Calculated properties

When SnGa2La2 (P4/mbm, No. 127) is calculated with MS0, the density of states N(E) averaged over approximately E_F ± 0.4 eV is 0.562 states/eV per atom.

We ran r2SCAN meta-GGA on neutral Cu_i in Zn7HgS4Te4 (P3m1, No. 156) (48-atom cell) and found that its maximum host-atom displacement Δr_max is 2.766 angstrom.